Task: estimate the PBEsol result for PtNi2Ga (I-4m2).
Answer: lowest optical phonon at the zone centre (negative if imaginary) 132.7 cm⁻¹

Task: estimate the r2SCAN+D3(BJ) result for Cd₅S₃SeTe (Imm2, No. 44) (remark: doubtful).
Answer: mean electronic relative permittivity 6.237 and long-wavelength refractive index (mean over directions) 2.497

Task: estimate the PET-MAD-S 1.6 (machine-learned potential) result for B₂PAs (P4̄m2, No. 115) (at 16 GPa).
Answer: volume 11.6 Å³/atom

Task: estimate the r2SCAN result for Ga₂Ti₂La (I4/mmm, No. 139).
Answer: lowest optical phonon at the zone centre (negative if imaginary) 112.4 cm⁻¹

Task: estimate the r2SCAN result for ScTiW4 (F-43m) (on the lattice of ScTiFe4).
Answer: density of states within about 0.2 eV of the Fermi level 0.488 states/eV per atom

Q: What does r2SCAN give for Nb₃HfSe₆ (R3̄, No. 148)?
A: The mean electron effective mass is 1.11 m_e.

Task: estimate the HSE06 result for BiHgRb₂ (Cmcm, No. 63).
Answer: density of states within about 0.2 eV of the Fermi level 0.491 states/eV per atom

Q: What does HSE06 give for ScErO₂ (R3̄m, No. 166)?
A: The net magnetic moment is 0.68 μB/atom.